First-principles data

According to r²SCAN+rVV10, triclinic C20H40CuN6O6 in P-1 has a magnetic moment of 0.01 μB/atom. At the r²SCAN+rVV10 level, trigonal PtRh2Te6 in P-31m shows a colour CIELAB (L*) of 80, a colour CIELAB (a*) of 0.00, a colour CIELAB (b*) of -1 and a colour CIELAB (C*) of 1. According to r²SCAN+U, rhombohedral La2CoPtO6 in R-3 has an electrons per atom (filled shells, La 5d) of 1.1, a band centre from the valence band top (filled shells, La 5d) of -3.55 eV, an electrons per atom (filled shells, La 4f) of 0.2, a band centre from the valence band top (filled shells, La 4f) of -2.63 eV, an electrons per atom (filled shells, Co 3d) of 7.1 and a band centre from the valence band top (filled shells, Co 3d) of -2.92 eV. According to r²SCAN, tetragonal NbPd12Cu3 in P4/mmm has a plasma frequency of 3.44 eV, a rms Fermi velocity of 2.89 ×10⁵ m/s, a resistivity times mean free path of 15.0 ×10⁻¹⁶ Ω m², a lowest plasma frequency of 2.33 eV, a highest plasma frequency of 3.88 eV and a resistivity times mean free path along best axis of 12.0 ×10⁻¹⁶ Ω m². At the r²SCAN shifted to the HSE06 gap level, monoclinic CaTeO3 in P21 shows a refractive index at long wavelengths of 1.85, an electronic permittivity of 3.41, a refractive index at 589 nm of 1.89, a birefringence at long wavelengths of 0.078, a birefringence at 589 nm of 0.086 and a Abbe number of 29. According to r²SCAN+rVV10, triclinic C26H20FeN10O4S2 in P-1 has a nearest neighbours (O–H) of 0.98 Å, a nearest neighbours (C–H) of 1.08 Å, a nearest neighbours (C–N) of 1.18 Å, a nearest neighbours (C–O) of 1.35 Å, a nearest neighbours (C–C) of 1.38 Å and a nearest neighbours (C–S) of 1.61 Å. At the r²SCAN level, chalcopyrite AgAlSe2 in I-42d shows a field gradient Vzz (Se) of -11.2 ×10²¹ V/m² and a field gradient's asymmetry (Se) of 0.84. At the r²SCAN level, GdRuB2 in Pnma shows a magnetisation of 1.53 T and a spin polarisation at Fermi level of 15 %.